[r2SCAN+D3(BJ)] CsRbTe in P4/nmm, biaxially strained by +1.5% in the (001) plane: calculated direct band gap = 2.247 eV
[HSE06 hybrid DFT] CaZn3S2Se2 in R3m: C44 = -19.63 GPa